formula	space group	theory	result
LaOs2Al2B	No. 123	r²SCAN	spectral reflectance R(λ) at 450 nm 37 %; spectral reflectance R(λ) at 550 nm 41 %; spectral reflectance R(λ) at 633 nm 43 %; spectral reflectance R(λ) at 650 nm 44 %
Zr6TiBi2	P-62m	r²SCAN	Re ε_r at 633 nm wavelength -1.9; absorptive part ε_2 of the complex permittivity for 633 nm light 23